DFT results

Within HISS, Sb_P in MgPt5P [P4/mmm] (sublattice concentration 1/4) is found to have a density of states N(E) averaged over approximately E_F ± 0.4 eV of 0.288 states/eV per atom. V_Rh⁰ (next to 4 Hf, 1 Mg and 3 Zn) in MgHf2Rh4Zn [R-3m] (32 atoms/cell) was studied in r²SCAN, where its density of states N(E) averaged over approximately E_F ± 0.4 eV equals 0.343 states/eV per atom.